First-principles data

CdCuO2 in R3m, -0.5% uniaxial strain along [0001] by MACE-MPA-0 (machine-learned potential) → E_strained − E_unstrained 0.138 meV per atom, longitudinal stress in uniaxial tension (+) or compression (−) -0.630 GPa
trigonal Te in P3121, +2.4% uniaxial strain along [1-100] by LDA → E_strained − E_unstrained 1.834 meV per atom, longitudinal stress in uniaxial tension (+) or compression (−) 0.745 GPa
InAlGa₂As₃Sb in Pmm2, #25, -4.5% biaxial strain parallel to (010) by GFN1-xTB (tight binding) → E_strained − E_unstrained 31.95 meV per atom, average in-plane normal stress (+ tensile, − compressive) -3.869 GPa
CdHgSeTe in Pmm2, #25, -1.5% biaxial strain parallel to (010) by Stillinger-Weber (force field) → E_strained − E_unstrained 3.598 meV per atom, average in-plane normal stress (+ tensile, − compressive) -1.256 GPa
AlIn₆P₄As₃ in R3m, #160, +0.5% strain applied along the [0001] axis by LDA → E_strained − E_unstrained 0.220 meV per atom, longitudinal stress in uniaxial tension (+) or compression (−) 0.545 GPa
BiTb₂O₂ in I4/mmm, #139, +1.5% biaxial strain parallel to (100) by PBE (remark: doubtful) → E_strained − E_unstrained 2.354 meV per atom
Al₁₀MoW in P312, #149, +2.25% shear deformation between [112̄0] and [11̄00] by PET-OMAD-S (machine-learned potential) → E_strained − E_unstrained 2.071 meV per atom, shear stress τ 1.998 GPa
ScLiS₂ in R3̄m, #166, under biaxial strain of -3% in the (0001) plane, other dimensions fixed by PBE+D3(BJ)-ATM → E_strained − E_unstrained 18.18 meV per atom, average in-plane normal stress (+ tensile, − compressive) -6.034 GPa
Al₅As₄Sb in R3m, #160, ε = +1.6% along [0001], all other strain components zero by GFN1-xTB (tight binding) → E_strained − E_unstrained 2.090 meV per atom, longitudinal stress in uniaxial tension (+) or compression (−) 1.807 GPa
SiGe in Pmm2, #25, under biaxial strain of +2.4% in the (001) plane, other dimensions fixed by PBE → E_strained − E_unstrained 12.70 meV per atom, average in-plane normal stress (+ tensile, − compressive) 3.777 GPa
Ru₆La₂SiGe₃ in P6̄m2, #187, -1.2% biaxial strain parallel to (0001) by PBE (remark: doubtful) → E_strained − E_unstrained 4.016 meV per atom
SnPbBa₂O₆ in P4/mmm, #123, +0.5% biaxial strain parallel to (001) by SevenNet-l3i5 (machine-learned potential) → E_strained − E_unstrained 0.597 meV per atom, average in-plane normal stress (+ tensile, − compressive) 1.213 GPa
GaInO₃ in R3̄, #148, ε = -2.4% along [11̄00], all other strain components zero by PBE → E_strained − E_unstrained 7.504 meV per atom
Cu2O in Pn-3m, +4.5% uniaxial strain along [110], other dimensions held by rigid-ion Morse (force field) → E_strained − E_unstrained 10.23 meV per atom, longitudinal stress in uniaxial tension (+) or compression (−) 5.494 GPa
Al₈Cu₂NiTi in P422, #89, +2.4% biaxial strain parallel to (110) by EAM (force field) → E_strained − E_unstrained 2.651 meV per atom, average in-plane normal stress (+ tensile, − compressive) 1.094 GPa
Zn₆S₂Se₃Te in P3m1, #156, +4.5% shear deformation between [0001] and [11̄00] by Stillinger-Weber (force field) → E_strained − E_unstrained 4.323 meV per atom, shear stress τ 1.342 GPa
GST-124, 2D sheet, biaxially strained in plane by +0.75% by PBE → E_strained − E_unstrained 0.646 meV per atom, mean normal membrane stress (tension positive) 0.787 N/m
gray elemental selenium, +1% biaxial strain parallel to (0001) by PBE+D3(BJ) (remark: doubtful: it relaxed to a cell whose proportions differ from the given one's by over 8%) → E_strained − E_unstrained 0.351 meV per atom, average in-plane normal stress (+ tensile, − compressive) 0.290 GPa
AlGa₅As₆ in R3, #146, +2.4% biaxial strain parallel to (0001) by PBE → E_strained − E_unstrained 12.17 meV per atom, average in-plane normal stress (+ tensile, − compressive) 3.268 GPa
PdNi3 in Cmmm, -1% uniaxial strain along [001] by MACE-MPA-0 (machine-learned potential) → E_strained − E_unstrained 0.888 meV per atom, longitudinal stress in uniaxial tension (+) or compression (−) -2.385 GPa
ZnCdO₂ in Cm, #8, +1% biaxial strain parallel to (001) by PBEsol → E_strained − E_unstrained 0.566 meV per atom, average in-plane normal stress (+ tensile, − compressive) 0.700 GPa
cubic zinc monoselenide, under biaxial strain of +2% in the (001) plane, other dimensions fixed by PET-OMat-S+D3(BJ) (machine-learned potential) → E_strained − E_unstrained 7.397 meV per atom, average in-plane normal stress (+ tensile, − compressive) 2.484 GPa
TiHf₃C₄ in Cmmm, #65, +1.5% shear deformation between [010] and [100] by PET-MAD-S 1.6 (machine-learned potential) → E_strained − E_unstrained 1.354 meV per atom, shear stress τ 2.449 GPa
ilmenite NiTiO3 in R-3, +2.4% uniaxial strain along [1-100], other dimensions held by rigid-ion Morse (force field) → E_strained − E_unstrained 5.958 meV per atom, longitudinal stress in uniaxial tension (+) or compression (−) 7.453 GPa
wurtzite lithium fluoride, +1% biaxial strain parallel to (112̄0) by WC → E_strained − E_unstrained 0.121 meV per atom, average in-plane normal stress (+ tensile, − compressive) 0.628 GPa
Si2GeSn in P3m1, -1% biaxial strain in the (0001) plane by GFN1-xTB (tight binding) → E_strained − E_unstrained 2.101 meV per atom, average in-plane normal stress (+ tensile, − compressive) -1.335 GPa
AlBN₂ in R3m, #160, ε = +1% along [0001], all other strain components zero by PET-MAD-S 1.6+D3(BJ) (machine-learned potential) → E_strained − E_unstrained 1.812 meV per atom, longitudinal stress in uniaxial tension (+) or compression (−) 7.138 GPa
CoVSi in Pnma, #62, -2% biaxial strain parallel to (100) by CHGNet 0.3.0 (machine-learned potential) → E_strained − E_unstrained 3.112 meV per atom, average in-plane normal stress (+ tensile, − compressive) -2.631 GPa
NiPdPtFe in Pmmm, #47, -3% biaxial strain parallel to (010) by SevenNet-l3i5 (machine-learned potential) → E_strained − E_unstrained 15.65 meV per atom, average in-plane normal stress (+ tensile, − compressive) -6.438 GPa
Ni₈GeSi₃ in Pm, #6, -2.4% strain applied along the [001] axis by PBE (remark: doubtful) → E_strained − E_unstrained 4.022 meV per atom
AlGa₂GdO₆ in R3, #146, ε = +1.5% along [0001], all other strain components zero by MACE-MPA-0 (machine-learned potential) → E_strained − E_unstrained 1.731 meV per atom, longitudinal stress in uniaxial tension (+) or compression (−) 3.446 GPa
PbSn₄Ge₃ in Pm, #6, +1.5% shear deformation between [010] and [001] by MACE-MPA-0 (machine-learned potential) → E_strained − E_unstrained 0.189 meV per atom, shear stress τ 0.129 GPa